Computed values

compound & space group & theory & result \\
\hline
stannous sulfate (SnSO$_{4}$) & Pnma, no. 62 & r²SCAN+rVV10 & rms displacement u$_{rms}$ of Sn along [100] at T = 298 K 0.131 Å; u$_{rms}$(Sn) along b at 298 K 0.131 Å; square root of the c-axis mean-square displacement (MSD) of Sn at 298 K 0.144 Å; rms displacement u$_{rms}$ of S along [100] at T = 298 K 0.117 Å; u$_{rms}$(S) along b at 298 K 0.103 Å; square root of the c-axis mean-square displacement (MSD) of S at 298 K 0.116 Å \\
Ba2Bi2Si4O13 & C2/c & DFT-r2SCAN & rms displacement u$_{rms}$ of Si along [100] at T = 298 K 0.079 Å; u$_{rms}$(Si) along b at 298 K 0.075 Å; square root of the c-axis mean-square displacement (MSD) of Si at 298 K 0.074 Å; rms displacement u$_{rms}$ of O along [100] at T = 298 K 0.114 Å; u$_{rms}$(O) along b at 298 K 0.102 Å; square root of the c-axis mean-square displacement (MSD) of O at 298 K 0.095 Å \\
SrLaCuTe2S & Cmcm & r²SCAN+rVV10 & rms displacement u$_{rms}$ of S along [100] at T = 298 K 0.106 Å; u$_{rms}$(S) along b at 298 K 0.099 Å; square root of the c-axis mean-square displacement (MSD) of S at 298 K 0.086 Å \\
Ba7Fe(BO3)6 & R-3 & r²SCAN+U & square root of the c-axis mean-square displacement (MSD) of O at 298 K 0.105 Å; rms displacement of O perpendicular to c at 298 K 0.113 Å \\
manganese pyrophosphate (Mn$_{2}$P$_{2}$O$_{7}$) & P2$_{1}$/c, no. 14 & r²SCAN+U & rms displacement u$_{rms}$ of Mn along [100] at T = 298 K 0.096 Å; u$_{rms}$(Mn) along b at 298 K 0.081 Å; square root of the c-axis mean-square displacement (MSD) of Mn at 298 K 0.083 Å; rms displacement u$_{rms}$ of P along [100] at T = 298 K 0.069 Å; u$_{rms}$(P) along b at 298 K 0.070 Å; square root of the c-axis mean-square displacement (MSD) of P at 298 K 0.074 Å \\
Sr-Mg-Pd compound SrMg$_{2}$Pd & Cmcm, no. 63 & DFT-r2SCAN & rms displacement u$_{rms}$ of Pd along [100] at T = 298 K 0.107 Å; u$_{rms}$(Pd) along b at 298 K 0.123 Å; square root of the c-axis mean-square displacement (MSD) of Pd at 298 K 0.114 Å \\
Sr2MnO3F & P4/nmm & r²SCAN+U & square root of the c-axis mean-square displacement (MSD) of F at 298 K 0.096 Å; rms displacement of F perpendicular to c at 298 K 0.157 Å \\
SrAl$_{2}$Ge$_{2}$ (strontium aluminum germanide) & P$\bar{3}$m1, no. 164 & DFT-r2SCAN & square root of the c-axis mean-square displacement (MSD) of Sr at 298 K 0.095 Å; rms displacement of Sr perpendicular to c at 298 K 0.092 Å; square root of the c-axis mean-square displacement (MSD) of Al at 298 K 0.092 Å; rms displacement of Al perpendicular to c at 298 K 0.089 Å; square root of the c-axis mean-square displacement (MSD) of Ge at 298 K 0.085 Å; rms displacement of Ge perpendicular to c at 298 K 0.083 Å \\